Computed values

N adatom on the Ru(0001) surface with an initial CH2CHCH2 areal density of 2.9 nm⁻², in-plane cell area 1.02 nm² by optB88-vdW//rev-vdW-DF2 (remark: the same calculation in rev-vdW-DF2 missed its lab check on clean surfaces) => formation energy ΔEf with respect to gaseous NH3 and H2 -0.33 eV, coverage-induced change in adsorption energy from the clean surface (positive if weaker) 0.04 eV
BSG (Si30B8O72, B:Si = 4:15), reaction Si-O + HCl → Si-Cl + H-O of one molecule with one Si-O bond, TS structure for a 1.62 Å scissile bond chosen as representative, where the attacked silicon has 4 O ligands and the leaving oxygen binds 2 Si at 130° to the bond by r2SCAN+rVV10 (remark: the glass is a bond-switching model; the highest of 2 saddles) => r(Si_attacked–O_leaving) 2.28 Å, r(Si_attacked–Cl_molecule) 2.14 Å, distance between the Cl of the molecule and the transferred H 2.50 Å, r(leaving O···transferred H) 0.98 Å
AlN, S–Zr defect pair (S_N–Zr_Al), charge +1, spin 1/2, about Cs symmetry, nucleus: N with 4 Al at 1.96 to 1.98 Å and 1 Zr at 2.42 Å, 2.42 Å from the atom with the most spin by PBEsol on HSE06 geometries => a_iso(¹⁴N) -1.04 MHz, ¹⁴N anisotropic hyperfine constant b (A∥ = a + 2b) 1.12 MHz, ¹⁴N quadrupole coupling constant e²qQ/h -0.37 MHz, ∫(ρ↑ − ρ↓) dV over the atom's Voronoi cell 0.034 electrons
amorphous multicomponent oxide with In, Ga and Zn cations in a mole ratio of 2:3:1, O atom (bonded to 3 In at 2.08 to 2.14 Å), defect-free, melt-quenched sample 7 by HSE06 on r2SCAN geometries (remark: such values missed their lab check; a learned potential made the glass) => ¹⁷O quadrupolar coupling constant C_Q 4.62 MHz
lone In adatom on the dehydroxylated, siloxane-reconstructed α-quartz SiO2(0001) surface by HSE06//r2SCAN+rVV10 (remark: the same calculation in r2SCAN+rVV10 missed its lab check on barriers) => adatom migration barrier for hopping in the most favorable direction 0.021 eV
the reaction SiH4* + F* → SiH3* + HF* on Mo(321) precovered with 10.8 F per nm², 1.11 nm² cell by rev-vdW-DF2 (remark: not checked against measurements; the layer rearranges into a higher form than its reference, and a lower one may exist; an adsorbed state may be short-lived; it may split as it lands) => reaction energy E_rxn, non-interacting separate adsorbates 0.46 eV
Re (space group P6_3/mmc, no. 194), vacancy-mediated Mg diffusion, on the Re sublattice, in a pair with one Re vacancy by r2SCAN meta-GGA => Bader charge of Mg in the lowest-energy configuration 1.57 e, magnetic moment of the magnesium atom in the minimum-energy configuration 0 μB, ΔV_rel (ground state) -2.9 Å3, closest Mg-Re contact in the lowest-energy structure 2.73 Å
α-Al2O3, C–Y defect pair (C_Al–Y_Al), charge +1, atom: O with 1 C at 1.30 Å, 1 Al at 2.02 Å and 1 Y at 2.38 Å, 1.3 Å from the defect by HSE06 ΔSCF on r2SCAN geometries (remark: such values missed their lab check) => O 1s binding energy shift with respect to the pristine bulk 2.96 eV
interstitial H in amorphous InGaZnO4 of low density (5.24 g/cm³), 168-atom sample no. 3, Fermi level at the conduction band minimum, against ½H2 by DD-PBE0 (remark: a learned potential made the glass; the activation energy is too high, to judge by measurements) => E_f + Em (lowest formation energy, long-range migration barrier), q = +1 0.54 eV
reaction Hf(N(CH3)2)(NH2)(Cp)* + H* → Hf(NH2)(Cp)* + HN(CH3)2* on Hf/N-terminated HfN(100) by harmonic transition-state theory on RPBE//rev-vdW-DF2 (remark: the saddle is only one stage's, and another may be higher; DFT didn't follow the whole path) => log10 of the forward rate coefficient in s⁻¹ per surface site at 200 °C, for unit coverages of the reactants -7.8, log10 of the forward rate coefficient in s⁻¹ per surface site at 300 °C, for unit coverages of the reactants -4.1, log10 of the forward rate coefficient in s⁻¹ per surface site at 400 °C, for unit coverages of the reactants -1.5, lg(k_rev/s⁻¹) at 300 °C, site-normalised, unit coverages 3.7
bare Pd(111) surface, Al atom (in C2H5Al; bonded to C, and to 3 Pd of the surface) of reacted AlEt3 (split into C2H5Al (on Pd) and 2 × C2H5 (on Pd)), 0.95 nm⁻² coverage by r2SCAN ΔSCF on r2SCAN+rVV10 geometries (remark: its lab check passed, but had no case like this; its calibration, in a metal, may not carry over; other products may be lower) => binding energy of the Al 2p3/2 photoemission line (zero at the Fermi level, calibrated using one measured line) 72.22 eV
amorphous Ga-Zn-O with Ga:Zn = 1:5, O atom (bonded to 1 Ga and 2 Zn; 3.72 Å from the defect) at an O vacancy (charge +2; the missing O was bonded to 1 Ga and 3 Zn; nearest metals Zn at 2.0 Å, Zn at 2.4 Å, Zn at 2.6 Å, Ga at 2.6 Å and Zn at 3.0 Å) by r2SCAN meta-GGA (remark: such values missed their lab check; a learned potential made the glass) => ¹⁷O quadrupolar coupling constant C_Q 3.56 MHz, η (EFG) 0.40
pristine Al(111) surface, reaction SiH3* → SiH2* + H* (further dissociation; following SiH4 → SiH3* + H*; the grafted Si is bonded to one Al of the surface), A = 1.10 nm² per surface cell by r2SCAN+rVV10 (remark: not checked against measurements) => reaction energy to the product at the most stable site found 0.48 eV
interstitial F in amorphous Ga-Zn oxide (Ga:Zn = 5:1), at a site where it rests at charge -1 as a fluoride ion, with F bonded to Ga at 2.09 Å, Ga at 2.10 Å, Ga at 2.23 Å, Ga at 2.30 Å, Fermi level at the conduction band minimum, against ½F2 by DD-PBE0 (remark: a learned potential made the glass; not checked against measurements; one site in one model) => formation energy of the defect in the -1 charge state -4.14 eV
COOH on Al-terminated Ni2Al3(10-11) by optB88-vdW//rev-vdW-DF2 (remark: the same calculation in rev-vdW-DF2 missed its lab check) => ΔEf (vs. H2O(g), CH4(g), H2(g)) 0.35 eV
O transport along the coincidence interface of Cu(111) with β-Si3N4(0001), commensurate 9:1 interface supercell, rotated 0°, Si3N4 strained -0.3%/-0.3% by RPBE (remark: the same calculation in r2SCAN missed its lab check; an idealized interface) => O_i migration barrier, [-101] direction 2.62 eV, O_i migration barrier, [1-21] direction 2.62 eV
Al7GaN8 (space group Cm, no. 8), C-on-N substitution, ordered alloy, lattice site 2a, coordination shell Al ×3, Ga ×1 at avg. 1.91 Å by HSE06 hybrid DFT (remark: a charge may not be stable; the host's gap may be too narrow; not checked against measurements) => transition level ε(3+/+) measured from the VBM 0.22 eV, transition level ε(3+/+) measured down from the CBM 5.01 eV
gaseous Ti(SiMe3)(OMe)3, name: trimethoxo(trimethylsilyl)titanium by ωB97M-V//ωB97X-D3(BJ) => energy change of the cation on relaxation from the neutral geometry (with rearrangement) -2.50 eV
one O atom on free-standing graphene with a divacancy whose 4 rim atoms are replaced by O by r2SCAN+rVV10 (remark: bonds of the sheet break open; a lower site may be missing; only between two bound sites, not for getting free; changing places with one of the sheet's atoms may be far easier; changing places with one of the sheet's atoms is probably far easier) => zero-point vibrational correction to the crossing barrier from the adsorbed minimum -0.01 eV
o-HfO2 (space group Pca2_1, no. 29), Al–Si defect pair (Al_Hf–Si_Hf), charge 0, spin 1/2, about C1 symmetry, nucleus: O with 1 Al at 1.89 Å and 2 Hf at 2.07 to 2.20 Å, 2.38 Å from the atom with the most spin by r2SCAN on HSE06 geometries (remark: a lower, rearranged state exists; the electron may be partly the host's own; in a test radical the isotropic part was over 25% off the all-electron value) => isotropic hyperfine parameter a for ¹⁷O -40.1 MHz, anisotropic ¹⁷O hyperfine coupling constant b (A∥ = a + 2b) -31.7 MHz
hexagonal La2O3, Fe-on-La substitution, charge +2, spin 7/2, about Cs symmetry, nucleus: Fe with 4 O at 1.91 Å, part of the defect and with the most spin by PBEsol on HSE06 geometries (remark: transition-metal guests' couplings missed their lab check; not a gapped ground state in this method; the orbital term is left out, and may be large) => A_iso(⁵⁷Fe) -9.32 MHz, anisotropic ⁵⁷Fe hyperfine coupling constant b (A∥ = a + 2b) -0.06 MHz
reaction AlH(iPr-amd)* → AlH* + iPr-amd* on Al/Cu-terminated η2-CuAl(001) (axes b < c < a), iPr-amd: N,N'-diisopropylacetamidinate by harmonic transition-state theory on r2SCAN+rVV10//rev-vdW-DF2 (remark: the same calculation in rev-vdW-DF2 missed its lab check on barriers; the barrier may be far too high, as the path may not begin at the reactant's lowest pose) => log10 of the forward rate constant in s⁻¹ at 200 °C 2.4, log10 of the forward rate constant in s⁻¹ at 300 °C 4.5, log10 of the forward rate constant in s⁻¹ at 400 °C 6.0, lg(k_rev/s⁻¹) at 300 °C, site-normalised, unit coverages 4.5
amorphous multicomponent oxide with In, Ga and Zn cations in a mole ratio of 2:1:3, O atom (bonded to 4 In and 1 Zn; 3.00 Å from the defect) at an O vacancy with one H 2.2 Å away (charge -1; as H on metal; the missing O was bonded to 1 Ga and 2 Zn; the metals nearest to the vacant site are In at 1.6 Å, In at 1.8 Å, Ga at 2.5 Å, Zn at 2.6 Å and Zn at 3.2 Å) by HSE06 on r2SCAN geometries (remark: such values missed their lab check; a learned potential made the glass; the structure isn't a minimum in HSE06; metals trap two of the electrons, and in HSE06 such forms are almost never as stable as charge +1; includes a lasting rearrangement of the glass) => ¹⁷O quadrupolar coupling constant C_Q -1.02 MHz
Ni(PF3)3 on Al-terminated NiAl(100) by RPBE//rev-vdW-DF2 (remark: the same calculation in rev-vdW-DF2 missed its lab check; some starts fell apart, so it may be short-lived) => ΔEf [Ni(s), HF(g), PH3(g), H2(g) reference] -4.65 eV